calcite CaCO3 (space group R-3c); r2SCAN+rVV10; computed energy band gap 5.79 eV
rhombohedral PbHg(BO3)2 (space group R-3); r2SCAN+rVV10; computed energy band gap 1.07 eV
tetragonal AuPS4 (space group I-4); HSE06; computed energy band gap 0.87 eV
tetragonal SmZnPO (space group P4/nmm); HSE06 (remark: 4f levels left out); computed energy band gap 1.65 eV
monoclinic Ca2BiF (space group P21/c); HSE06; computed energy band gap 1.80 eV
TlBi(AsO4)2 (space group I-4); HSE06; computed energy band gap 2.68 eV
trigonal MgAs2O6 (space group P-31m); GGA-PBEsol; computed energy band gap 3.17 eV
orthorhombic Y5Pd2Tl (space group Cmcm); r²SCAN; computed energy band gap 0.00 eV
tetragonal ordered Mg0.5Zn0.5Te (space group I-42d); r2SCAN+rVV10; computed energy band gap 2.40 eV
vacancy-ordered double perovskite K2HfCl6; evGW0; computed energy band gap 7.43 eV
rhombohedral AcWN3 (space group R3c); HSE06; computed energy band gap 1.82 eV
Sr2HfGeO6 (space group I4/m); r²SCAN; computed energy band gap 5.25 eV